Calculated properties

| crystal | symmetry | method | result |
|---|---|---|---|
| BeCdSi2P4 | I-4 | r2SCAN | formation energy per atom -0.32 eV atom⁻¹ |
| hexagonal antiperovskite Ba3SbN | P63/mmc | perturbation theory (r²SCAN) | high-frequency dielectric constant used as input to AMSET 9.0 |